Calculated properties

At the rVV10 level, trigonal RhC6N6H3 (P-31m, no. 162) (remark: doubtful: it relaxed to a cell whose proportions differ from the given one's by over 8%) shows an electron band mass of 2.02 m_0. According to r2SCAN, tetragonal CoPd2PtNi4 (P4/mmm, no. 123) has an average volume per atom of 12.5 A^3/atom. According to mBEEF, monoclinic ScAsRu2O6 (C2/m, no. 12) (remark: doubtful: it includes the strain energy of another functional's geometry) has a heat of formation of -1.15 eV per atom. According to r2SCAN+rVV10, monoclinic Mo5CrN6 (C2/m, no. 12) has a heat of formation of -0.42 eV per atom.